Simulation summary

Crystal & Symmetry & Case & Method & Remark & Result \\
\hline
Si$_2$H$_6$* → SiH$_3$SiH$_2$* + H* on Ru(10$\bar{1}$5) precovered with 8.9 O/nm² & - & slab cell with a surface area of 1.35 nm² & r2SCAN+rVV10//rev-vdW-DF2 & not checked against measurements; it may split as it lands; the layer rearranges into a higher form than its reference, and a lower one may exist; an adsorbate has partly split; an adsorbed state may be short-lived; the search may have missed a lower arrangement of the layer & reaction energy with each species adsorbed separately -1.41 eV \\
Si on W's site in amorphous W36Si14N50 & - & mean over sites & RPBE on r2SCAN geometries & not checked against measurements; a learned potential made the glass; some hops don't start from their lowest state; some hops end in hardly any well; sites were chosen for an easy hop of the host's atom & ΔE$_a$ vs W self-diffusion, vacancy hop (barrier difference − binding) -0.57 eV \\
encounter complex for gas-phase formation of Ru(N(CH3)2)Cl(CO)3 and SiH3Cl from RuCl2(CO)3 and SiH3N(CH3)2 by ligand exchange & - & singlet & ωB97X-D3(BJ) & - & relative entropy at 298 K and 1 bar (vs. separated reactants) -214.5 J/(mol K); net charge of the first reactant fragment from Hirshfeld population analysis -0.11 e \\
ZrCl4 → AlCl3 → H2 thermal ALD cycle for ZrAl3 on Al-terminated D0₂₃-ZrAl3(110) & - & doses: 10 Pa for 2 s then 100 Pa for 10 s then 100 Pa for 10 s, with 5 s purges & a mean-field microkinetic model on RPBE//rev-vdW-DF2 (worse than guessing on published processes) & this model missed its lab check; etching; that may be false, as this functional puts deposition too far uphill; the amount may depend on the film's assumed reach & net Al deposition per ALD cycle at 300 °C -11 atoms/nm²; net Zr deposition per ALD cycle at 300 °C -3.8 atoms/nm²; net Al deposition per ALD cycle at 400 °C -11 atoms/nm²; net Zr deposition per ALD cycle at 400 °C -3.8 atoms/nm² \\
a-Ga-Zn-O (cation ratio Ga:Zn = 1:2) & - & Zn atom (bonded to 3 O and 1 H; to 4 O without the defect; 1.68 Å from the defect) at interstitial H (charge -1; as H on metal; nearest metals Zn at 1.6 Å, Zn at 1.7 Å, Zn at 2.9 Å, Zn at 3.1 Å and Ga at 3.2 Å) & r2SCAN & such values missed their lab check; a learned potential made the glass; usually not the lowest form at this charge & ⁶⁷Zn quadrupolar coupling constant C_Q -14.7 MHz; quadrupolar asymmetry 0.15 \\
amorphous Ga$_2$O$_3$ (a-Ga$_2$O$_3$) & - & Ga atom (bonded to 4 O; 2.85 Å from the defect) at an O vacancy holding one H (charge -1; as H on metal; the missing O was bonded to 3 Ga; nearest metals Ga at 1.4 Å, Ga at 1.5 Å, Ga at 2.6 Å, Ga at 2.8 Å and Ga at 3.4 Å) & LAK on r2SCAN geometries & such values missed their lab check; a learned potential made the glass; the structure isn't a minimum in HSE06; metals trap two of the electrons; the sign means little, as η is near 1 & C_Q (e²qQ/h) of ⁷¹Ga -11.2 MHz \\
cleavage of one Mo–(CH$_3$)$_3$CN bond in adsorbed Mo((CH$_3$)$_3$CN)2(N(CH$_3$)$_2$)2 to give Mo((CH$_3$)$_3$CN)(N(CH$_3$)$_2$)2* + (CH$_3$)$_3$CN* on the Mo(110) slab precovered by 4.6 CO species per nm² & - & slab cell with a surface area of 1.75 nm² & harmonic transition-state theory on r2SCAN+rVV10//rev-vdW-DF2 & the same calculation in rev-vdW-DF2 missed its lab check on clean surfaces' barriers; may be too fast, as any rise to the separated fragments isn't counted & log₁₀ of the forward rate constant k$_f$ (s⁻¹) at 200 °C 6.1; log₁₀ of the forward rate constant k$_f$ (s⁻¹) at 300 °C 7.3; log₁₀ of the forward rate constant k$_f$ (s⁻¹) at 400 °C 8.2 \\
beta-Si3N4 & P63/m & Al on Si's site next to a vacancy of N, charge -1, Cs symmetry, local vibrational mode: the highest of 2, mostly of atoms other than the defect's Al, in a phonon gap & RPBE at r2SCAN's lattice & its lab check passed, but had no case like this & harmonic frequency 825 cm⁻¹ \\